| formula | case | method | remark | ⁷¹Ga NMR quadrupolar coupling parameter C_Q [MHz] | η (EFG) |
|---|---|---|---|---|---|
| amorphous InGaZnO4 of low density (4.75 g/cm³) | Ga atom (bonded to 5 O at 1.83 to 2.21 Å), defect-free, quenched sample 7 | r2SCAN meta-GGA | such values missed their lab check; a learned potential made the glass | -27.1 | 0.81 |